Computed values

## RbAgBr$_{2}$ [R$\bar{3}$m]
GGA-PBEsol results
mean atomic volume: 30 A^3/atom

## Li2BaTiO4 [I-42m], +1.5% uniaxial strain along [001]
PET-OMAD-S (machine-learned potential) results
strain energy: 0.609 meV atom⁻¹
uniaxial stress σ (positive in tension): 1.008 GPa

## Si3GeSn2 [I-4m2], +3% biaxial strain in the (001) plane, other dimensions held
GFN1-xTB (tight binding) results
strain energy: 20.41 meV atom⁻¹
mean in-plane stress (negative in compression): 3.850 GPa

## chalcopyrite CuBSe$_{2}$, (100)-plane biaxial strain: -3%
HISS+SOC results
calculated E$_{g}$^dir: 2.466 eV
strain energy: 15.87 meV atom⁻¹
mean in-plane stress (negative in compression): -5.165 GPa

## Sn4PbGeSi2 [Cm]
HSE06 hybrid DFT results
electronic DOS in a window of about ±0.4 eV centered on the Fermi energy: 0.075 states/eV per atom
mixing energy relative to Sn$_{2}$GeSi and Sn$_{2}$PbSi in the C2/m structure: 7.164 meV atom⁻¹

## ordered MgTe$_{0.2}$Se$_{0.8}$ [Immm]
HSE06 hybrid DFT results
calculated bandgap energy: 1.6 eV

## Bi2O2Se [I4/mmm], +0.5% uniaxial strain along [001]
DD-RSH-CAM results
calculated E$_{g}$^dir: 2.126 eV

## Ca$_{6}$MgCd$_{3}$Al$_{2}$ [I4mm]
PET-MAD-S 1.6 (machine-learned potential) results
mean atomic volume: 28 A^3/atom

## rock-salt zinc(II) oxide, biaxially strained by +1.5% in the (110) plane, cell otherwise fixed
GGA-PBEsol results
strain energy: 4.206 meV atom⁻¹
mean in-plane stress (negative in compression): 5.978 GPa

## AuPt [P$\bar{6}$m2]
HSE12s results
remark: without LO-TO splitting
top zone-centre optical mode: 134 cm⁻¹

## Ta$_{3}$W [Fm$\bar{3}$m], in the V$_{3}$W lattice
r2SCAN meta-GGA results
electronic DOS in a window of about ±0.2 eV centered on the Fermi energy: 0.738 states/eV per atom
Fermi velocity averaged over the Fermi surface: 8.313 10⁵ m/s
intraband plasma frequency ω$_{p}$ (isotropic average): 10.75 eV
direction-averaged resistivity scaling figure of merit (ρ$_{0λ}$): 4.225 10⁻¹⁶ Ω m²

## Sr$_{2}$Mn$_{2}$OTe$_{2}$F$_{2}$ [I4/mmm], -0.5% [110] uniaxial strain
LDA+U results
largest local spin magnetic moment μ$_{spin}$: 4.477 μB

## Sr$_{2}$Al$_{7}$GaS$_{14}$ [P1]
GGA-PBEsol results
mean atomic volume: 24 A^3/atom

## VCr$_{3}$ [Immm]
DFT-LDA results
remark: doubtful: it includes the strain energy of another functional's geometry
formation energy from the elements: -0.1 eV atom⁻¹

## Bi$_{3}$SbTe$_{4}$S$_{2}$ [Pm]
r2SCAN+D4 results
conduction-band effective mass: 0.11 m₀

## Ge$_{3}$Pb$_{3}$C$_{2}$ [Pmm2]
HISS results
mean atomic volume: 21 A^3/atom